Within DFT-r2SCAN, Hf2CrB6 [P6/mmm, hexagonal] is found to have a magnetic moment per atom of 0.25 Bohr magnetons per atom.
Within r²SCAN+U, hollandite KCr4O8 is found to have a magnetic moment per atom of 0.69 Bohr magnetons per atom. Experimentally, it has a saturation moment per atom of 0.68 μB.
Within DFT-r2SCAN, Mg5CrS6 [C2/m, monoclinic] is found to have a magnetic moment per atom of 0.00 Bohr magnetons per atom.
Ni15CuAl4 [P4/mmm, tetragonal] was studied in DFT-r2SCAN, where its magnetic moment per atom equals 0.28 Bohr magnetons per atom.
CuBrCl [Cm, monoclinic] was studied in r²SCAN+U+rVV10, where its magnetic moment per atom equals 0.00 Bohr magnetons per atom.
Within r²SCAN+U+rVV10, MnScCl6 [C2] is found to have a magnetic moment per atom of 0.50 Bohr magnetons per atom.
RbHgFe2Br8 [P-1, triclinic] was studied in r²SCAN+U+rVV10, where its magnetic moment per atom equals 0.00 Bohr magnetons per atom.
Within r²SCAN+rVV10, K2UPuS6 [P2_1/c, monoclinic] is found to have a magnetic moment per atom of 0.40 Bohr magnetons per atom.
Within DFT-r2SCAN, KFe2S3 [Cmcm, orthorhombic] is found to have a magnetic moment per atom of 0.00 Bohr magnetons per atom.
Gd2B3C2 [Cmmm] was studied in DFT-r2SCAN, where its magnetic moment per atom equals 0.00 Bohr magnetons per atom.
Within r²SCAN+U+rVV10, NaBiVCl6 [P-31c, trigonal] is found to have a magnetic moment per atom of 0.33 Bohr magnetons per atom.
Fr2KYbF6 [Fm-3m, cubic] was studied in DFT-r2SCAN, where its magnetic moment per atom equals 0.10 Bohr magnetons per atom.
LiGdHgPb [F-43m, cubic] was studied in DFT-r2SCAN, where its magnetic moment per atom equals 0.00 Bohr magnetons per atom.
Fe2(SeO4)3 [R-3, rhombohedral] was studied in r²SCAN+U, where its magnetic moment per atom equals 0.00 Bohr magnetons per atom.
Li2NpO4 [Pnma, orthorhombic] was studied in DFT-r2SCAN, where its magnetic moment per atom equals 0.00 Bohr magnetons per atom.
ScZrS [P4/nmm, tetragonal] was studied in DFT-r2SCAN, where its magnetic moment per atom equals 0.12 Bohr magnetons per atom.
Ta5Mn4P4 [I4/m, tetragonal] was studied in DFT-r2SCAN, where its magnetic moment per atom equals 0.00 Bohr magnetons per atom.
Within DFT-r2SCAN, GdPb3 [Pm-3m, cubic] is found to have a magnetic moment per atom of 0.00 Bohr magnetons per atom.
Rb2PaI5Br [I4mm] was studied in r²SCAN+rVV10, where its magnetic moment per atom equals 0.00 Bohr magnetons per atom.
TlGeVBr6 [P312, trigonal] was studied in r²SCAN+U+rVV10, where its magnetic moment per atom equals 0.22 Bohr magnetons per atom.
Within DFT-r2SCAN, Cu2FeSiS4 [Pmn2_1, orthorhombic] is found to have a magnetic moment per atom of 0.00 Bohr magnetons per atom.
Within r²SCAN+rVV10, CsSrPuCl6 [P-31c, trigonal] is found to have a magnetic moment per atom of 0.56 Bohr magnetons per atom.
Within DFT-r2SCAN, NaCd2PuO6 [R3] is found to have a magnetic moment per atom of 0.10 Bohr magnetons per atom.
IrV2Se6 [P-1, triclinic] was studied in r²SCAN+rVV10, where its magnetic moment per atom equals 0.16 Bohr magnetons per atom.